DFT results

## AlGa2N3 [P63mc, hexagonal]
RPBE+D3 results
m_h* (harmonic average over directions): 0.571 mₑ

## Rh
PW91 results
density of states within about 0.4 eV of the Fermi energy: 1.472 states/eV per atom